DFT results

Crystal  Space group  System  Method  Remark  Result
zinc-blende GaAs  F-43m  O on As's site next to Si on Ga's site, charge +1, spin 1/2, about C1 symmetry  PBEsol on HSE06 geometries  this charge is never the stable one  net spin on all the As atoms 0.32 electrons; net spin on all the Ga atoms 0.60 electrons; net spin on all the O atoms 0.07 electrons; net spin on all the Si atoms 0.01 electrons
low quartz (silicon(IV) oxide)  -  Ga_{Si}-As_{Si} pair, charge state -1, total spin 1/2, approximate point group C1  HSE06  this charge is never the stable one  net spin on all the As atoms 0.38 electrons; net spin on all the Ga atoms 0.01 electrons; net spin on all the O atoms 0.61 electrons; net spin on all the Si atoms 0.01 electrons
wurtzite gallium mononitride  -  Mg_{Ga}-As_{N} pair, q = 0, S = 1/2, approximately C_3v symmetry  r2SCAN on HSE06 geometries  -  net spin on all the As atoms 0.48 electrons; net spin on all the Ga atoms 0.05 electrons; net spin on all the Mg atoms 0.05 electrons; net spin on all the N atoms 0.42 electrons